{"compound": "tetragonal Ga2MgN4Si", "space_group": "I-42m", "system": "+1.5% biaxial strain in the (001) plane", "method": "r²SCAN", "strain-induced change in total energy [meV/atom]": 3.321, "average in-plane stress (tensile positive) [GPa]": 3.280}
{"compound": "monoclinic AlBN2", "space_group": "Cm", "system": "-0.5% biaxial strain in the (010) plane", "method": "HSE06+BSE", "E_B of the lowest-lying direct exciton [eV]": 0.581, "refractive index at 589 nm including excitonic effects": 2.295}
{"compound": "orthorhombic AlSi2Y2", "space_group": "Immm", "system": "-1% biaxial strain in the (001) plane", "method": "LDA (VWN)", "DOS near E_F (about ±0.2 eV) [states/eV per atom]": 0.482}
{"compound": "hexagonal Al2HfTiZn4", "space_group": "P-6m2", "method": "BEEF-vdW", "volume [Å^3/atom]": 16.6}
{"compound": "hexagonal CsNbS2", "space_group": "P-6m2", "method": "r²SCAN", "crystallographic density D_x [g/cm^3]": 5.316, "avg. NN distance r_NN [Å]": 2.746, "unit-cell parameter a [Å]": 3.532, "unit-cell edge length c [Å]": 8.385, "average Cs-site bond length (14 nearest neighbors) [Å]": 3.555}
{"compound": "rhombohedral AsCo4P3S3Se", "space_group": "R3", "method": "r²SCAN", "volume [Å^3/atom]": 13.8}
{"compound": "Hf3VC2Si2", "space_group": "P3m1", "method": "HISS", "net magnetization [μB per atom]": 0.15}
{"compound": "Sb4Se4BrCl3", "space_group": "P3m1", "method": "r²SCAN", "hole conductivity effective mass (directional harmonic mean) [m_0]": 1.028}